DFT results

Q: What does DD-RSH-CAM give for a vanadium-for-antimony substitution in stibnite Sb2S3 (space group Pnma) (4c Wyckoff site, 5 S neighbors, mean distance 2.70 Å) (remark: less sure for a partly filled d or f shell; this method missed its lab check)?
A: The transition level ε(0/-1) measured from the VBM is 0.73 eV and the transition level ε(0/-1) measured down from the CBM is 1.08 eV.

Task: estimate the DD-r²SCAN result for a silicon–carbon divacancy in 4H-SiC (space group P63mc) (lowest-energy configuration for each charge state) (remark: the spin is unsure; its two charges lie on unlike sites or axes; not checked against measurements).
Answer: transition level ε(+1/0) measured from the VBM 1.31 eV, pressure coefficient of ε(+1/0) − E_V -11 meV/GPa and pressure dependence of the (+1/0) level depth below E_C, d(E_C − E_T)/dP 14 meV/GPa

Q: What does r²SCAN give for a nitrogen-site vacancy in cubic BN (total spin moment of 0 μB in the +3 charge state and 1 μB in the +2 charge state) (remark: one charge would lose its carrier to a band; this method missed its lab check)?
A: The transition level ε(+3/+2) measured from the VBM is -0.16 eV and the transition level ε(+3/+2) measured down from the CBM is 5.15 eV.

Task: estimate the r²SCAN result for N on Ge's site next to Si on Ge's site in diamond-cubic Ge (space group Fd-3m) (in its lowest form at each charge).
Answer: transition level ε(0/-1) measured from the VBM 0.11 eV, pressure coefficient of ε(0/-1) − E_V -8 meV/GPa and pressure dependence of the (0/-1) level depth below E_C, d(E_C − E_T)/dP 54 meV/GPa

Q: What does DD-RSH-CAM give for Ti on Zn's site in Zn4SeS3 (space group P-43m) (an ordered alloy) (remark: less sure for a partly filled d or f shell; this method missed its lab check)?
A: The transition level ε(+2/+1) measured from the VBM is 0.61 eV, the transition level ε(+2/+1) measured down from the CBM is 3.10 eV, the transition level ε(+1/0) measured from the VBM is 2.02 eV and the transition level ε(+1/0) measured down from the CBM is 1.69 eV.

Q: What does HSE06 give for an antimony-for-carbon substitution in Si2CN4 (space group Aea2) (remark: the carriers may be the host's own; a charge may not be stable; the host's gap may be too narrow; this method missed its lab check)?
A: The transition level ε(+1/0) measured from the VBM is 0.69 eV and the transition level ε(+1/0) measured down from the CBM is 5.10 eV.

Q: What does r²SCAN give for an osmium-for-gallium substitution in zincblende GaAs (total spin moment of 0 μB in the +1 charge state and 1 μB in the 0 charge state) (remark: this method missed its lab check)?
A: The transition level ε(+1/0) measured from the VBM is 0.60 eV and the transition level ε(+1/0) measured down from the CBM is 0.36 eV.

Task: estimate the HSE06 result for an interstitial aluminum atom in MgZn3Se4 (magnesium zinc selenide) (space group P-43m) (alloy with an ordered atomic arrangement) (remark: a lower state may be missing; the guest may have taken a host atom's site; the host's gap may be too narrow; this method missed its lab check).
Answer: transition level ε(+3/+1) measured from the VBM 1.53 eV and transition level ε(+3/+1) measured down from the CBM 1.11 eV

Task: estimate the r²SCAN result for a copper-for-aluminum substitution in rhombohedral perovskite LaAlO3 (total spin moment of 0 μB in the +2 charge state and 1 μB in the +1 charge state) (remark: the spin is unsure; one charge would lose its carrier to a band; this method missed its lab check).
Answer: transition level ε(+2/+1) measured from the VBM -0.01 eV and transition level ε(+2/+1) measured down from the CBM 4.40 eV

Q: What does HISS give for interstitial silicon neighboring substitutional germanium in diamond cubic Si (spin-polarized, total moment 1 μB at charge state +1 and 0 μB at charge state 0, not the lowest-energy structure but a metastable one at charge state +1) (remark: it has rearranged away from the named sites; one charge is never the lowest (negative U); this method missed its lab check)?
A: The transition level ε(+1/0) measured from the VBM is 0.52 eV and the transition level ε(+1/0) measured down from the CBM is 0.90 eV.

Q: What does DD-r²SCAN give for Si on Hf's site next to Ti on Hf's site in HfSiO4 (space group I41/amd) (in its lowest form at each charge) (remark: not checked against measurements)?
A: The transition level ε(0/-1) measured from the VBM is 4.18 eV, the pressure coefficient of ε(0/-1) − E_V is 34 meV/GPa and the pressure dependence of the (0/-1) level depth below E_C, d(E_C − E_T)/dP is -10 meV/GPa.

Q: What does r²SCAN give for N occupying the oxygen site in amorphous 2:1:3 In-Ga-Zn oxide (on an O site originally bonded to Ga (1.86 Å), Zn (1.95 Å), Ga (1.95 Å)) (remark: a learned potential made the glass; not checked against measurements, and a related check on crystals missed; one site in one model)?
A: The transition level ε(+1/-1) measured from the VBM is 0.73 eV.

Q: What does r²SCAN+rVV10 on r²SCAN geometries give for an extra Sn atom in amorphous Ta2O5 (mean over cells' lowest sites) (remark: not checked against measurements; a learned potential made the glass)?
A: The transition level ε(+4/+2) measured from the VBM is 1.57 eV.

Q: What does r²SCAN give for a nitrogen-for-oxygen substitution in monoclinic ZrO2 (space group P21/c) (3-coordinate O site, mean O–Zr bond length 2.09 Å, spin-only moments 0 μB (charge +1) and 1 μB (charge 0)) (remark: one charge is never the lowest (negative U); this method missed its lab check)?
A: The transition level ε(+1/0) measured from the VBM is 1.05 eV and the transition level ε(+1/0) measured down from the CBM is 3.10 eV.

Q: What does r²SCAN give for a sulfur-for-oxygen substitution in HfZrO4 (hafnium zirconium oxide) (space group Pc) (O site, 2 Hf + 1 Zr neighbours at a mean 2.11 Å, net moment 1 μB at charge +1 and 0 μB at charge 0) (remark: one charge is never the lowest (negative U); this method missed its lab check)?
A: The transition level ε(+1/0) measured from the VBM is 0.88 eV and the transition level ε(+1/0) measured down from the CBM is 3.59 eV.

Q: What does r²SCAN with HSE06 band edges give for an interstitial manganese atom in hexagonal La2O3 (remark: a lower state may be missing; less sure for a partly filled d or f shell; r2SCAN misplaces the host's 4f levels; a charge may not be stable; the host's gap may be too narrow)?
A: The transition level ε(-4/-5) measured from the VBM is 5.00 eV and the transition level ε(-4/-5) measured down from the CBM is 0.28 eV.

Q: What does DD-RSH-CAM give for C on O's site in alpha-Al2O3 (space group R-3c) (remark: an unsure finite-size correction; the carriers may be the host's own; a charge may not be stable; the host's gap may be too wide)?
A: The transition level ε(+6/+5) measured from the VBM is 1.61 eV and the transition level ε(+6/+5) measured down from the CBM is 8.38 eV.

Task: estimate the HSE06 result for a gold-for-gallium substitution in Ga7AlAs8 (gallium aluminum arsenide) (space group F-43m) (atomically ordered alloy, substitution at the 4a Wyckoff site, 4 neighbouring As atoms, average site–As distance 2.46 Å) (remark: spin-orbit coupling matters here, and is left out; may be too deep; less sure for a partly filled d or f shell; a less sure level).
Answer: transition level ε(0/-1) measured from the VBM 0.46 eV and transition level ε(0/-1) measured down from the CBM 1.03 eV

Task: estimate the HSE06 + a hydrogenic model with r²SCAN's band mass result for interstitial Cu in MgZnSe2 (space group P-4m2) (an ordered alloy) (remark: a lower state may be missing; less sure for a partly filled d or f shell; the host's gap may be too narrow; this method missed its lab check).
Answer: transition level ε(+1/0) measured from the VBM 2.90 eV and transition level ε(+1/0) measured down from the CBM 0.04 eV

Q: What does HSE06 give for an interstitial iron atom in LiNbO3-type LiTaO3 (remark: a lower state may be missing; less sure for a partly filled d or f shell; the host's gap is unsure; the guest may have taken a host atom's site; this method missed its lab check)?
A: The transition level ε(+1/0) measured from the VBM is 5.31 eV and the transition level ε(+1/0) measured down from the CBM is 0.12 eV.

Task: estimate the DD-RSH-CAM result for a sodium-for-silicon substitution in zircon-type ZrSiO4.
Answer: transition level ε(+3/+1) measured from the VBM 2.08 eV, transition level ε(+3/+1) measured down from the CBM 5.92 eV, transition level ε(+1/0) measured from the VBM 2.66 eV and transition level ε(+1/0) measured down from the CBM 5.33 eV

Task: estimate the HSE06 result for an interstitial hydrogen atom neighboring a carbon-for-nitrogen substitution in β-Si3N4 (3-fold Si-coordinated N site, mean distance 1.74 Å, total magnetic moment 1 μB for q = -1 and 0 μB for q = -2, metastable configuration for q = -1) (remark: one charge is never the lowest (negative U); the pair isn't bound at some charges).
Answer: transition level ε(-1/-2) measured from the VBM 3.27 eV and transition level ε(-1/-2) measured down from the CBM 2.49 eV

Q: What does r²SCAN+rVV10 with HSE06 band edges + a hydrogenic model with r²SCAN's band mass give for a lanthanum-for-lead substitution in galena (PbS) (space group Fm-3m) (remark: spin-orbit coupling matters here, and is left out; less sure for a partly filled d or f shell; this method missed its lab check)?
A: The transition level ε(+1/0) measured from the VBM is 0.80 eV and the transition level ε(+1/0) measured down from the CBM is 0.00 eV.

Task: estimate the r²SCAN with HSE06 band edges result for an interstitial silver atom in MgAl2O4 spinel (space group Fd-3m) (remark: a lower state may be missing; less sure for a partly filled d or f shell; the host's gap may be too narrow).
Answer: transition level ε(+2/+1) measured from the VBM 1.71 eV, transition level ε(+2/+1) measured down from the CBM 5.47 eV, transition level ε(+1/-1) measured from the VBM 6.42 eV and transition level ε(+1/-1) measured down from the CBM 0.77 eV